DFT results

Crystal	System	Functional	Remark	Thermochemical reaction threshold ΔE(0 K) [eV]
the gas-phase ion-pair formation e⁻ + NiCp(allyl) → NiCp⁺ + allyl⁻ + e⁻	-	PBE0-D3(BJ)//ωB97X-D3(BJ)	not checked against measurements	9.25
the gas-phase dissociative electron attachment e⁻ + SeCl4 → SeCl3 + Cl⁻	-	CCSD(T)//ωB97X-D3(BJ)	not checked against measurements	-1.65
the gas-phase dissociative ionization e⁻ + GaCpMe → GaMe + Cp⁺ + 2 e⁻	-	B2GP-PLYP-D3(BJ)//ωB97X-D3(BJ)	not checked against measurements	9.51
the gas-phase dissociative ionization e⁻ + Al(OMe) → Al + OCH3⁺ (rearranged) + 2 e⁻	-	r2SCAN-D4//ωB97X-D3(BJ)	not checked against measurements	12.24
electron-impact cracking of SiF(NH2)2 gas to SiF(NH2)⁺ + NH2 + 2e⁻	-	B2GP-PLYP-D3(BJ)//ωB97X-D3(BJ)	not checked against measurements	11.72
the gas-phase dissociative ionization e⁻ + Ir(acac)(cod) → Ir(acac) + cod⁺ + 2 e⁻	acac: acetylacetonato, cod: 1,5-cyclooctadiene	r2SCAN-D4//ωB97X-D3(BJ)	not checked against measurements	13.51
fragmentation of a free FeH molecule into atomic iron and the H⁻ anion upon electron capture	-	PBE0-D3(BJ)//ωB97X-D3(BJ)	not checked against measurements	1.43
electron-impact dissociative attachment of MoOF gas forming MoO and F⁻	-	B2GP-PLYP-D3(BJ)//ωB97X-D3(BJ)	not checked against measurements	2.70
gas-phase dissociative ionization e⁻ + RuCpCl(CO)2 → RuCp(CO)2⁺ + Cl + 2 e⁻	-	PBE0-D3(BJ)//ωB97X-D3(BJ)	not checked against measurements	10.23
EI fragmentation of gaseous Zn(SH) to Zn⁺ (Zn(SH) + e⁻ → Zn⁺ + SH + 2e⁻)	-	r2SCAN-D4//ωB97X-D3(BJ)	not checked against measurements	10.84
the gas-phase ion-pair formation e⁻ + Si(NH2) → Si⁺ + NH2⁻ + e⁻	-	PBE0-D3(BJ)//ωB97X-D3(BJ)	not checked against measurements	11.99
the gas-phase dissociative ionization e⁻ + AlMe2(CH2SiMe3) → AlMe2 + CH2SiMe3⁺ (rearranged) + 2 e⁻	-	PBE0-D3(BJ)//ωB97X-D3(BJ)	not checked against measurements	9.85
polar dissociation of an isolated TiH2Cl2 molecule by electron impact to isomerized TiH2Cl⁺ and Cl⁻	-	ωB97M-V//ωB97X-D3(BJ)	not checked against measurements; unsure, as CCSD(T) disagrees	8.04
gas-phase dissociative electron attachment e⁻ + AsCl2(NHtBu) → AsCl(NHtBu) + Cl⁻	-	B2GP-PLYP-D3(BJ)//ωB97X-D3(BJ)	not checked against measurements	-0.23
the gas-phase dissociative ionization e⁻ + HCOF → HCO + F⁺ + 2 e⁻	-	r2SCAN-D4//ωB97X-D3(BJ)	not checked against measurements	22.64
electron-impact cracking of CH2Cl gas to CH2⁺ + Cl + 2e⁻	-	B2GP-PLYP-D3(BJ)//ωB97X-D3(BJ)	not checked against measurements	14.23
the gas-phase ion-pair formation e⁻ + NbF → Nb⁺ + F⁻ + e⁻	-	r2SCAN-D4//ωB97X-D3(BJ)	not checked against measurements; an atom's spin-orbit lowering may be too small	9.62
gas-phase ion-pair formation e⁻ + MoCpH(CO)2 → MoCpH(CO)⁻ + CO⁺ + e⁻	-	PBE0-D3(BJ)//ωB97X-D3(BJ)	not checked against measurements; a ground state's spin is unsure	14.87
gas-phase ion-pair formation e⁻ + InMe2(NMe2) → InMe2⁺ + NMe2⁻ + e⁻	-	CCSD(T)//ωB97X-D3(BJ)	not checked against measurements	8.14
electron-impact dissociative attachment of SFBr gas forming SBr and F⁻	-	B2GP-PLYP-D3(BJ)//ωB97X-D3(BJ)	not checked against measurements	-0.03
gas-phase dissociative electron attachment e⁻ + ZnMe(hmds) → ZnMe + hmds⁻	hmds: bis(trimethylsilyl)amido	r2SCAN-D4//ωB97X-D3(BJ)	not checked against measurements	1.42
the gas-phase dissociative electron attachment e⁻ + MoOCl(NMe2) → MoCl(NMe2)⁻ + O	-	B2GP-PLYP-D3(BJ)//ωB97X-D3(BJ)	not checked against measurements; a ground state's spin is unsure	5.75
gas-phase dissociative electron attachment e⁻ + IrMe3 → IrMe2 + CH3⁻	-	PBE0-D3(BJ)//ωB97X-D3(BJ)	not checked against measurements	2.73
gas-phase ion-pair formation e⁻ + Sn(NMe2)3 → Sn(NMe2)2⁺ + NMe2⁻ + e⁻	-	B2GP-PLYP-D3(BJ)//ωB97X-D3(BJ)	not checked against measurements	7.39